Simulation summary

Task: estimate the r2SCAN+rVV10 result for a free-standing (101) film of 8 cation layers cut from polar orthorhombic (Pca21) HfO2 (polar axis c, with 4 H2O taken up on each face per 36 Å² cell) (remark: not checked against measurements; it may have no barrier to the lower form; only metastable).
Answer: average bond length d$_{avg}$ in cation layer 7 counted from the face on the positive side of the polarization 2.127 Å and average bond length d$_{avg}$ in cation layer 8 counted from the face on the positive side of the polarization 2.123 Å

Task: estimate the r2SCAN+rVV10 result for an unsupported 8-cation-layer (011) slab cleaved from ferroelectric o-Hf$_{0.5}$Zr$_{0.5}$O$_2$ (Pca21) (c-axis polarization, alternating hafnium and zirconium planes, HCl uptake of 3 per 37 Å² per side) (remark: not checked against measurements; it may have no barrier to the lower form; only metastable).
Answer: average bond length d$_{avg}$ in cation layer 7 counted from the face on the positive side of the polarization 2.118 Å and average bond length d$_{avg}$ in cation layer 8 counted from the face on the positive side of the polarization 2.219 Å